Simulation summary

[r2SCAN+D3(BJ)] Sb₂SeTe₂ (space group C2/m, monoclinic), 2D slab, 1 layer: cleavage energy = 0.31 J/m2
[rVV10] TlGeF₂Br (space group P2₁/m, monoclinic), 2D slab, 3 layers (remark: doubtful: differences from other cells or methods may come from unequal k-meshes, smearings or other settings): cleavage energy = 0.36 J/m2
[PET-OMAD-S+D3(BJ) (machine-learned potential)] SnZnTe2 (space group P63mc), sheet, 3 layers: cleavage energy = 0.61 J/m2
[HSE06+D3] TiSn2S2Se4 (space group C2/m), sheet, 2 layers: cleavage energy = 0.24 J/m2
[r2SCAN+D3(BJ)] ZrSn₂SSe₅ (space group Cm, monoclinic), 2D slab, 1 layer: cleavage energy = 0.30 J/m2
[r2SCAN+D3(BJ)] Sn2Ge2S3Se5 (space group Pm), sheet, 3 layers: cleavage energy = 0.32 J/m2
[LDA] LaAt3 (space group Cmcm), sheet, 2 layers: cleavage energy = 0.13 J/m2
[HSE06+D3] GaSBr (space group Pmn2₁, orthorhombic), 2D slab, 3 layers: cleavage energy = 0.16 J/m2